| crystal | space group | theory | magnetic moment per atom [μ_B/atom] |
|---|---|---|---|
| Cs2CdU3S8 (cesium cadmium uranium sulfide) | R3m, #160 | r2SCAN+rVV10 | 0.43 |